With DFT-r2SCAN, we obtain for Pb$_{2}$CaTe$_{3}$ (Immm) (-1% uniaxial strain parallel to [010]) an atomic volume of 34.0 Å^3/atom.